Calculated properties

Calculations on the activated complex of the bimolecular gas-phase abstraction in which SnCl4 and CH3 react to form SnCl3 and CH3Cl (doublet path) with ωB97X-D3(BJ) yield a length of the breaking Sn–Cl bond of 2.44 angstrom, a Mayer bond order of the breaking Sn–Cl bond of 0.77, an incipient C–Cl bond distance of 2.16 angstrom and a Mayer bond order of the incipient C···Cl bond of 0.43.
With ωB97X-D3(BJ), we obtain for gaseous SnCl2(C2H4) (name: dichloro(ethylene)tin) a r(Sn-Cl) (center to ligand) of 2.375 angstrom, a center-to-ligand d_min(Sn–C) of 2.937 angstrom, a maximum centre-to-ligand Sn–C distance of 3.000 angstrom, a smallest C2H4-Sn-Cl angle of 83 degrees, a largest C2H4-Sn-Cl angle of 88 degrees and a θ_Cl-Sn-Cl of 98 degrees.
Calculations on gaseous SnCl3(OPh) (name: trichloro(phenoxo)tin) with ωB97X-D3(BJ) yield a r(Sn-Cl) (center to ligand) of 2.279 angstrom, a Sn-O internuclear distance of 1.936 angstrom, a smallest angle subtended at tin by two bonded chlorine atoms of 109 degrees, a maximum bond angle θ(Cl-Sn-Cl) of 111 degrees, a θ_min(Cl–Sn–O) of 106 degrees and a largest ∠Cl–Sn–O of 110 degrees.
Calculations on gaseous SnCl2(PMe3) (name: dichloro(trimethylphosphine)tin) with ωB97X-D3(BJ) yield a r(Sn-Cl) (center to ligand) of 2.423 angstrom, a Sn-P internuclear distance of 2.631 angstrom, a θ_Cl-Sn-Cl of 99 degrees and a ∠Cl–Sn–P of 83 degrees.
With ωB97X-D3(BJ), we obtain for gaseous SnCl3(NHtBu)⁺ (doublet, cation of: (tert-butylamido)trichlorotin) (remark: the ion is at best metastable) a r(Sn-Cl) (center to ligand) of 2.253 angstrom, a Sn-N internuclear distance of 2.130 angstrom, a smallest angle subtended at tin by two bonded chlorine atoms of 114 degrees, a maximum bond angle θ(Cl-Sn-Cl) of 115 degrees, a θ_min(Cl–Sn–N) of 99 degrees and a largest ∠Cl–Sn–N of 106 degrees.
Calculations on gaseous SnCl3Br (name: bromotrichlorotin) with ωB97X-D3(BJ) yield a r(Sn-Cl) (center to ligand) of 2.279 angstrom, a Sn-Br internuclear distance of 2.413 angstrom, a ∠Br–Sn–Cl of 110 degrees and a θ_Cl-Sn-Cl of 109 degrees.
With ωB97X-D3(BJ), we obtain for gaseous SnCl(OH)2⁻ (singlet, anion of: chlorodihydroxotin) a Sn-Cl internuclear distance of 2.534 angstrom, a center-to-ligand d_min(Sn–O) of 2.032 angstrom, a maximum centre-to-ligand Sn–O distance of 2.045 angstrom, a θ_min(Cl–Sn–O) of 89 degrees, a largest ∠Cl–Sn–O of 97 degrees and a θ_O-Sn-O of 95 degrees.
Calculations on the gas-phase abstraction SnCl2 + H → SnCl + HCl with ωB97X-D3(BJ) yield a bond length r(Sn–Cl) (reactant 1, reacting bond) of 2.35 angstrom, a MBO of the reacting Sn–Cl bond in reactant 1 of 1.01 and a Hirshfeld charge of Sn in the first reactant of 0.49 e.